{"compound": "Ne–Lu pair (neutral atoms, isolated)", "system": "lowest electronic state found, spin-unrestricted", "method": "scalar-relativistic MP2", "remark": "unlike r2SCAN's", "N↑ − N↓ at 0.8 Å separation": 3}
{"compound": "gaseous SiF2(OSiMe3)", "system": "name: difluoro(trimethylsiloxo)silicon", "method": "ωB97M-V//ωB97X-D3(BJ)", "cation relaxation energy (E_rearranged − E_neutral geometry) [eV]": -3.29, "ΔE_relax (anion, neutral geometry → anion geometry) [eV]": -0.96}
{"compound": "amorphous mixed oxide of indium, gallium and zinc in the atomic proportions 4:2:3", "system": "O atom (bonded to 1 In, 1 Ga and 2 Zn; 3.00 Å from the defect) at an O vacancy (charge +2; the missing O was bonded to 1 In, 1 Ga and 1 Zn; nearest metals Zn at 2.0 Å, Ga at 2.5 Å, In at 2.5 Å, Zn at 3.2 Å and Ga at 3.6 Å)", "method": "DFT (r2SCAN)", "remark": "such values missed their lab check; a learned potential made the glass", "¹⁷O QCC (C_Q) [MHz]": -2.22, "electric-field-gradient (EFG) asymmetry η": 0.49}
{"compound": "CdTiO₃ in its ilmenite form", "system": "stress-free", "method": "r2SCAN+rVV10", "remark": "not checked against measurements; the ilmenite-type cell's phonons weren't tested", "excess energy over the perovskite form [meV per formula unit]": -80.5}